[rev-vdW-DF2//r2SCAN+rVV10] atomic H adsorbed on bare zinc-blende ZnS(110), surface coverage 0.82 /nm² (remark: the same calculation in r2SCAN+rVV10 missed its lab check; a bond of the surface opens): binding energy to the surface (negative if bound) = -0.88 eV, energy of adsorption from half an isolated H2 molecule = 1.55 eV
[PBEsol on r2SCAN+rVV10 geometries] tetragonal-phase (P4mm) BaTiO3(001) with RuO2-terminated SrRuO3(001) top and bottom contacts shorted together, 17 cation planes thick, ending in BaO, cubic perovskite SrRuO3 strained to fit the film, abrupt single-domain model, with Ca in place of all the outermost cations at its top interface, polarized away from the top interface (remark: not checked against measurements; sensitive to spin; a band edge is near the Fermi level in r2SCAN+rVV10, so carriers may spill into the film; sensitive to spin in the reference capacitor): change in the top electron barrier on going from the stoichiometric to the off-stoichiometric interface = 0.01 eV
[RPBE on r2SCAN geometries] Ta-site W in amorphous Ta2N, site average (remark: not checked against measurements; a learned potential made the glass; sites were chosen for an easy hop of the host's atom): solute–vacancy binding energy for an adjacent Ta vacancy (positive = attraction) = -0.16 eV, ΔE‡ for the hop into a neighboring Ta vacancy = 0.56 eV, relative activation energy for vacancy hopping vs Ta (barrier difference less binding) = 0.05 eV
[RPBE] a 6-atom W cluster on bare TaC(100), lowest form found, unreacted with the surface (remark: the same calculation in r2SCAN+rVV10 missed its lab check; a larger cell may hold a lower, longer shape): per-atom dissociation energy of the supported cluster into isolated adatoms = 2.05 eV, adatom detachment energy (one atom, final state an isolated adatom) = 2.02 eV, energy per atom relative to the bulk metal = 1.74 eV, average energy per atom needed to remove all atoms of the cluster from the surface to vacuum as free atoms = 5.92 eV, binding energy relative to separate adsorbed clusters of 4 and 2 atoms (positive if bound) = 2.05 eV, binding energy relative to separate adsorbed clusters of 3 and 3 atoms (positive if bound) = 3.54 eV
[r2SCAN meta-GGA] zinc-blende SiGe [F-43m], Ag on Si's site, an ordered alloy, in its lowest form at each charge (remark: the spin is unsure; not checked against measurements): lowest principal elastic dipole moment at charge +1 and EF = Ev (positive sign: defect expands the lattice) = -1.3 eV, intermediate principal value of the elastic dipole tensor (positive = expansive) for charge state +1, Fermi level at the VBM = 6.5 eV, P_max(q = +1, EF = E_VBM), largest eigenvalue of the elastic dipole tensor (positive = expansion) = 6.5 eV
[r2SCAN meta-GGA] α-Al2O3 [R-3c, #167], H at an interstitial site adjacent to a Ga-for-Al substitution, charge state +1, C1 symmetry: H–O bond length at the defect = 0.994 Å, H···O distance from the defect H atom to the nearest acceptor it points toward = 1.726 Å, total spin magnetic moment = 0 μ_B
[ωB97M-V//ωB97X-D3(BJ)] electron-impact fragmentation of Re(OH)2 gas into the positive ion Re(OH)⁺ and the negative ion OH⁻ (remark: not checked against measurements; includes a large, rough spin-orbit shift; a ground state's spin is unsure): thermochemical reaction threshold ΔE(0 K) = 10.80 eV
[rev-vdW-DF2//r2SCAN+rVV10] a-SiO2 (4.1 OH/nm²), inhibitor layer of hexamethyldisilazane (bound by SiMe3(NHSiMe3) + H* → SiC3H9* + SiC3H11N), 1.45 nm² surface unit cell (remark: r2SCAN+rVV10 missed its lab check on layers' densities and losses; one patch of a glass that a learned potential made; the slab has a lower form): incremental reaction energy per molecule from 0 to 0.7 molecules per nm² = -0.81 eV, incremental reaction energy per molecule from 0.7 to 1.4 molecules per nm² = -0.83 eV, incremental reaction energy per molecule from 1.4 to 2.1 molecules per nm² = -0.57 eV, incremental reaction energy per molecule from 2.1 to 2.8 molecules per nm² = -0.37 eV, incremental reaction energy per molecule from 2.8 to 3.4 molecules per nm² = -0.06 eV
[r2SCAN+rVV10] model native oxide of W: a-WO3, 4.1 OH nm⁻², reaction O-H* + MoOCl4 → O-MoOCl3* + HCl, 1.46 nm² surface unit cell (remark: one patch of a glass that a learned potential made): r(Mo–O) for the bond formed, product structure = 2.03 Å
[r2SCAN-D4/SMD//B3LYP-D4 with no outer waters] aqueous conversion of [Cd(H3SiO4)(H2O)5]⁺ (octahedral, singlet, ligand bound by 1 O, protonated at O ×3) to [Cd(H3SiO4)(H2O)4]⁺ (trigonal bipyramidal, singlet, ligand bound by 1 O, protonated at O ×3), balanced by liquid water; ligand, in any protonation state: silicate (remark: not checked against measurements): ΔG°(25 °C) = 10.9 kJ mol⁻¹
[HSE06-D3(BJ)//r2SCAN+rVV10] CoCl2(10-14) with one added CoCl2 unit, reaction Co(acac)* + Cl* → CoCl(acac)(g) at the added Co atom (originally bonded to 4 Cl), 1.49 nm² cell (remark: not checked against measurements): desorption energy of the volatile etch product = 1.73 eV
[r2SCAN meta-GGA] non-crystalline InGaZnO4, O atom (bonded to 2 In and 1 Zn; to 3 In and 1 Zn without the defect; 2.69 Å from the defect) at interstitial H (charge +1; as a hydroxyl; nearest metals Ga at 2.4 Å, In at 2.6 Å, Ga at 2.8 Å, Ga at 2.9 Å and Zn at 3.0 Å) (remark: not checked against measurements; a learned potential made the glass; includes a lasting rearrangement of the glass; without the cell's charged background, about 0.2 eV higher per unit of positive charge; with the core hole its sign may differ): initial-state contribution to the O 1s binding energy shift from the average over O atoms in the defect-free film = -0.26 eV, O 1s binding energy shift without final-state effects, relative to the same atom in the absence of the defect = 0.15 eV
[collision-limit rate theory on PW6B95-D3(BJ)//ωB97X-D3(BJ)] the gas-phase ligand exchange ZrF4 + AlI3 → ZrF3I + AlFI2 (remark: not checked against measurements; no saddle was found, and the real rate may be far lower; the pair may be trapped as a complex): log10 rate constant (upper bound, cm3 molecule-1 s-1, 100 °C, high-P limit) = -9.9, log10 rate constant (upper bound, cm3 molecule-1 s-1, 200 °C, high-P limit) = -9.8, log10 rate constant (upper bound, cm3 molecule-1 s-1, 300 °C, high-P limit) = -9.7, log10 rate constant (upper bound, cm3 molecule-1 s-1, 400 °C, high-P limit) = -9.6
[PBE0-D3(BJ)//ωB97X-D3(BJ)] gas-phase dissociative ionization e⁻ + GaMe2(CH2SiMe3) → GaMe(CH2SiMe3)⁺ + CH3 + 2 e⁻ (remark: not checked against measurements): thermochemical reaction threshold ΔE(0 K) = 8.73 eV
[r2SCAN+rVV10] β-Si3N4(0001) surface with 6.0 F atoms and 6.0 NH groups per nm², etch step (*N)2(*NH)SiF + HF(g) → (*N)2SiF2···*NH2 (HF adding across the Si-N back bond (to *NH)), 1.50 nm² supercell (remark: one edge is a state of the slab's back): highest occupied level of the slab relative to the vacuum level before reaction = -6.26 eV, pre-reaction lowest unoccupied energy level of the slab with respect to vacuum = -1.67 eV
[r2SCAN meta-GGA] diamond cubic Si [Fd-3m], interstitial H, charge +1 (remark: rough, as an atom is too loosely held to be harmonic): stretching force constant between hydrogen and each of its 2 nearest silicon atoms = 6.5 eV/Å², spring constant for stretching between hydrogen and the 3rd to 8th closest silicon atoms = 0.6 eV/Å²
[RPBE//rev-vdW-DF2] the reaction Ru(Me-amd)* + O* → Ru(CH3NC(CH3)NCH2)* + OH* on Ru(0001), Me-amd: N,N'-dimethylacetamidinate (remark: this method puts whole depositions too far uphill): ΔEr (each adsorbed species calculated separately) = 0.14 eV
[r2SCAN meta-GGA] MoSi2 [I4/mmm, #139], free-standing (101) slab, 0.59 nm thick,, atomic layers: 6, termination: Si on Mo (both faces), unrelaxed first interlayer spacing: 0.99 Å, temperature: 300 K, current direction: [010] (remark: not checked against measurements): ballistic electrical conductance per unit transverse length = 4.98 G₀/nm, specific ballistic conductance Gb/A = 0.651 ×10¹⁵ S/m², area-normalized ballistic conductance relative to bulk = 6.01, conductivity ratio σ/σ_bulk assuming equal, constant relaxation times = 4.38
[ωB97M(2)//PBE0-D3(BJ)] gas-phase reaction ScEtCl2 → ScCl2 + Et (remark: not checked against measurements): bond strength as the dissociation enthalpy at T = 298 K = 279.1 kJ mol⁻¹
[transition-state theory on HSE06-D3(BJ)//r2SCAN+rVV10] a-TiO2 (4.1 OH/nm²), reaction Mo(MeCp)(CO)2(NO) → Mo(MeCp)(CO)(NO)* + CO (Mo(MeCp)(CO)2(NO) = dicarbonyl(methylcyclopentadienyl)(nitrosyl)molybdenum), 1.46 nm² surface unit cell, gas-phase pressure of 10 Pa (remark: r2SCAN+rVV10 missed its lab check on sticking probabilities; one patch of a glass that a learned potential made; with estimated vibrations): log10 of the site-normalised net rate (s⁻¹) at 150 °C, parallel reactions not considered = -6.5, log10 of the site-normalised net rate (s⁻¹) at 250 °C, parallel reactions not considered = -5.7, log10 of the site-normalised net rate (s⁻¹) at 350 °C, parallel reactions not considered = -5.1, log10 of the site-normalised net rate (s⁻¹) at 450 °C, parallel reactions not considered = -4.7
[HSE06 hybrid DFT] P adatom on free-standing monolayer 2H-MoS2 (remark: the same atoms are lower as another defect; not checked against measurements): binding energy of the free neutral atom to the sheet (positive if bound) = 0.43 eV
[r2SCAN meta-GGA] AlPd [P213, #198], O at an interstitial site: defect relaxation volume (216-site supercell) = 11.2 Å^3, nearest defect atom–Al distance = 1.83 Å, Bader net charge of the oxygen atom forming the defect = -1.70 e
[RPBE//r2SCAN+rVV10] LaF3(0001), reaction LaH* + F* + H2(g) → LaH2* + HF(g) at a top La atom (originally bonded to 9 F), surface unit cell of 1.33 nm² (remark: not checked against measurements): energy change on ligand uptake = 2.19 eV
[r2SCAN meta-GGA] zircon-type HfO4Si, H at an interstitial site adjacent to H at an interstitial site, lowest formation energy configuration for each q (remark: not checked against measurements): ΔV_rel (q = -2, EF = EV) = 4.9 Å^3, V_rel (q = -2, EF = CBM) = -3.1 Å^3, biaxial strain coefficient of the formation energy ((001) plane, tensile strain positive) in charge state -2, Fermi energy at the valence-band maximum = 40 meV/%, formation energy change per unit tensile strain under [100] uniaxial stress, q = -2, EF at the valence band maximum = 19 meV/%
[ωB97M-V/C-PCM//B3LYP-D4] cleavage of the Al–O bond of Al(OH)2(H2O)–OSi(OH)3, a molecular model of aluminum silicate, by H2O2 in aqueous solution with retention of the O–O linkage, 3 additional explicit waters, etchant concentration 1 mol L⁻¹, via initial coordination of the entering ligand to the metal, not the lowest route located (remark: this method missed its lab check; the metal has fewer neighbors than in many solids, so may react far more easily than its film; the metal may hold too few waters; ωB97M-V's barriers on metals are below measured ones; forms with a further bridge, which can be much lower, were left out): Gibbs free energy barrier at 25 °C (largest rise from the reactants or any preceding minimum) = 56.3 kJ mol⁻¹
[r2SCAN meta-GGA] a-In–Ga–Zn–O with cation ratio In:Ga:Zn = 2:1:1, O atom (neighbours In at 2.06 Å (which has 5 O), In at 2.13 Å (4 O), In at 2.25 Å (6 O), In at 2.38 Å (5 O); 2.56 Å from the defect) at interstitial H (charge -1; as H on metal; nearest metals In at 1.9 Å, In at 2.0 Å, Ga at 3.2 Å, Ga at 3.3 Å and In at 3.3 Å) (remark: not checked against measurements; a learned potential made the glass; usually not the lowest form at this charge; without the cell's charged background, about 0.2 eV higher per unit of positive charge; with the core hole its sign may differ): initial-state contribution to the O 1s binding energy shift from the average over O atoms in the defect-free film = 0.04 eV, O 1s binding energy shift without final-state effects, relative to the same atom in the absence of the defect = -0.37 eV
[r2SCAN-D4/SMD//B3LYP-D4 with no outer waters] aqueous conversion of [Ni(H2PO4)2(H2O)4] (octahedral, triplet, ligand bound by 2 phosphoryl O, protonated at phosphoryl O ×4) to [Ni(H2PO4)2(H2O)3] (octahedral, triplet, ligand bound by 3 phosphoryl O, protonated at phosphoryl O ×4), balanced by liquid water; ligand, in any protonation state: phosphate (remark: not checked against measurements): ΔG°(25 °C) = 20.2 kJ mol⁻¹
[ωB97M-V//ωB97X-D3(BJ)] the gas-phase dissociative ionization e⁻ + SeMe(vinyl) → Se(vinyl) + CH3⁺ + 2 e⁻ (remark: not checked against measurements): thermochemical reaction threshold ΔE(0 K) = 12.31 eV
[r2SCAN with a full core hole] a-In–Ga–Zn–O with cation ratio In:Ga:Zn = 4:1:1, O atom (neighbours In at 2.06 Å (which has 5 O), In at 2.07 Å (6 O), In at 2.13 Å (6 O)), melt-quench model no. 1, without defects, 1 eV smearing, energy calibration from the experimental ZnO peak position (remark: such values missed their lab check; a learned potential made the glass): X-ray absorption onset E_onset at the O K edge (0.25 Mb criterion) = 531.36 eV, normalized first moment of the O K-edge XAS spectrum over 528–548 eV = 538.26 eV, energy position of peak 1 of 3 in the O K-edge X-ray absorption near-edge structure = 533.4 eV, O K-edge photoabsorption peak location (no. 2 of 3) = 538.1 eV, energy of the 3rd of 3 peaks in the O K-edge XAS spectrum = 540.6 eV
[r2SCAN+rVV10] isolated slab with 8 metal-atom layers built from bulk ferroelectric Pca21 HfO2 in the (110) orientation, polar axis [001], H2O-covered surfaces (5 H2O/36 Å² each) (remark: not checked against measurements; some molecules are loosely bound and turn easily; sensitive to the arrangement of H; the k-mesh can miss a band edge): ionization energy of the surface with the higher vacuum level = 5.96 eV, ionization potential (IP) at the face with the lower vacuum level = 5.77 eV, electron affinity (EA) at the higher-vacuum-level face = 0.89 eV, electron affinity of the surface with the lower vacuum level = 0.69 eV, calculated bandgap energy (counting any surface states) = 5.07 eV
[LC-ωPBE] silicon dangling bond with back bonds to two oxygen atoms and one silicon atom near the interface of SiO2 with Si0.75Ge0.25(110) strained to match the silicon lattice, 1.4 Å into the amorphous SiO2 from interface 1, total charge 0, reaction: Si• + H2O → Si-OH + H (remark: one path at one site in one model; the released atom ends up bonded, not free; an end point may not be fully relaxed; more than one step, with one saddle converged; the path dips below its start; not checked against measurements): activation energy of the forward reaction = 0.59 eV
[optB88-vdW//rev-vdW-DF2] reaction Ir(CH2CHCHCH2)Cp(g) + 3 CH3OH(g) → Ir(s) + 9/2 C2H2(g) + 3 CO(g) + 7 H2(g) (remark: this method missed its lab check, putting depositions too far uphill): ΔEel for the reaction = 12.98 eV, Gibbs free energy of reaction at 200 °C and 1 bar partial pressure of each gas = 4.06 eV, Gibbs free energy of reaction at 300 °C and 1 bar partial pressure of each gas = 2.59 eV, Gibbs free energy of reaction at 400 °C and 1 bar partial pressure of each gas = 1.10 eV